DFT results

Co2Si [Pnma], random distribution of Si on the Co sublattice, starting from ferromagnetic order, with defects on 5% of cobalt positions, or 3.1 out of 100 sites in the crystal by DFT-PBEsol => typical distance from Si to the nearest Si 2.91 Å, typical distance from Si to the nearest Co 2.26 Å, typical distance from Co to the nearest Co 2.47 Å